DFT results

According to LDA, polar orthorhombic (Pca21) ZrO2 with Zn on 6.25% of the cation sites and Mo on 6.25% of the cation sites (stress-free, one quasi-random Zr28Zn2Mo2O64 cell) (remark: not checked against measurements) has an a-axis lattice constant of 5.202 Å, a b-axis lattice constant of 4.992 Å and a unit-cell dimension along the c axis of 5.018 Å. At the r²SCAN level, Ti-alloyed polar Pca2₁ Hf$_{0.5}$Zr$_{0.5}$O$_{2}$ with Ti on 12.5% of cation sites ((111) film at +2% biaxial strain, one quasi-random Hf14Zr14Ti4O64 cell) (remark: not checked against measurements) shows an a-axis lattice constant of 5.341 Å, a b-axis lattice constant of 5.044 Å and a unit-cell dimension along the c axis of 5.081 Å. According to GGA-PBEsol, planar-constrained hexagonal h-AlN with 8.33% of the cations replaced by Mg and 8.33% by Si (clamped to the wurtzite phase's (0001) plane at 0% biaxial strain, one quasi-random Al40Mg4Si4N48 cell) (remark: not checked against measurements) has an a-axis lattice constant of 3.119 Å and a unit-cell dimension along the c axis of 4.406 Å. At the GGA-PBEsol level, SrZrO$_{3}$ (perovskite, 8 f.u. cell, 1 Nb in place of Zr, 1 N in place of O) (lowest arrangement found, stress-free, space group P1, pseudocubic axes a ≤ b ≤ c) (remark: not checked against measurements) shows an a-axis lattice constant of 4.067 Å, a b-axis length of 4.075 Å, a length of lattice vector c of 4.105 Å, a volume per f.u. of 68.03 Å^3, a mean octahedron–anion–octahedron bond angle of 155.9 deg and a greatest deviation of any interaxial angle from 90° of 0.4 deg. At the GGA-PBEsol level, zinc blende GaN with Mg on 18.8% of the cation sites and compensating vacancies on 6.25% of the N sites (stress-free, one quasi-random Ga39Mg9N45 cell) (remark: not checked against measurements) shows an a-axis lattice constant of 4.565 Å. According to r2SCAN+rVV10, K-site-substituted KTaO$_{3}$ in the perovskite structure (1 Na per 8 f.u.) (stress-free, space group Pm-3m, pseudocubic axes a ≤ b ≤ c) (remark: not checked against measurements) has an a-axis lattice constant of 3.977 Å, a b-axis length of 3.977 Å, a length of lattice vector c of 3.977 Å, a volume per f.u. of 62.88 Å^3 and a mean octahedron–anion–octahedron bond angle of 179.6 deg. At the HSE06 level, Pca2_1 Hf$_{0.5}$Zr$_{0.5}$O$_{2}$:(Gd,Ti) with 6.25% Gd and 3.12% Ti on the cation sublattice and 1.56% charge-compensating V_O on the O sublattice (stress-free, one quasi-random Zr15Hf14Gd2TiO63 cell) (remark: not checked against measurements) shows an a-axis lattice constant of 5.263 Å, a b-axis lattice constant of 5.075 Å and a unit-cell dimension along the c axis of 5.102 Å. At the r2SCAN+rVV10 level, wz-ZnS with a cation-site Cd concentration of 41.7% (stress-free, one quasi-random Zn28Cd20S48 cell) (remark: not checked against measurements) shows an a-axis lattice constant of 3.933 Å and a unit-cell dimension along the c axis of 6.439 Å. According to r2SCAN+rVV10, layered hexagonal (held flat) AlN with Zn on 8.33% of the cation sites and Hf on 8.33% of the cation sites (clamped to the wurtzite phase's (0001) plane at -2% biaxial strain, one quasi-random Al40Zn4Hf4N48 cell) (remark: not checked against measurements) has an a-axis lattice constant of 3.098 Å and a unit-cell dimension along the c axis of 4.663 Å. Experiment gives CdSe (F-43m) a = 6.05 Å (β (cubic)). At the GGA-PBEsol level, cadmium selenide (F-43m, #216) shows a cell parameter a of 6.082 Å. According to GGA-PBEsol, perovskite SrZrO$_{3}$:Al,Nb (1 Al_Zr + 1 Nb_Zr per 8 f.u.) (lowest arrangement found, stress-free, space group P-1, pseudocubic axes a ≤ b ≤ c) (remark: not checked against measurements) has an a-axis lattice constant of 4.037 Å, a b-axis length of 4.039 Å, a length of lattice vector c of 4.047 Å, a volume per f.u. of 65.99 Å^3, a mean octahedron–anion–octahedron bond angle of 160.3 deg and a greatest deviation of any interaxial angle from 90° of 0.1 deg. At the GGA-PBEsol level, (Mg, V)-codoped AlN in the rocksalt structure (25% and 12.5% of cation sites, respectively) (stress-free, one quasi-random Al30Mg12V6N48 cell) (remark: not checked against measurements) shows an a-axis lattice constant of 4.127 Å. According to GGA-PBEsol, ZB Zn$_{0.67}$Mg$_{0.33}$O containing zirconium dopants on 2.08% of cation sites and compensating cation vacancies at a site fraction of 2.08% (stress-free, one quasi-random Zn30Mg16ZrO48 cell) (remark: not checked against measurements) has an a-axis lattice constant of 4.566 Å. When BAs (cubic, F-43m) at ambient pressure is measured, a = 4.777 Å (298 K). According to RPBE, boron arsenide (F-43m, #216) (under a constant hydrostatic tension of 2 GPa) has a cell parameter a of 4.866 Å. According to LDA, sphalerite-structure AlN:(Li,P) with 16.7 at.% Li and 16.7 at.% P relative to all cations (stress-free, one quasi-random Al32Li8P8N48 cell) (remark: not checked against measurements) has an a-axis lattice constant of 4.301 Å. At the r²SCAN level, planar-constrained hexagonal h-GaN with 2.08% of the cations replaced by Li and 4.17% by Hf (stress-free, one quasi-random Ga45Hf2LiN48 cell) (remark: not checked against measurements) shows an a-axis lattice constant of 3.320 Å and a unit-cell dimension along the c axis of 4.741 Å.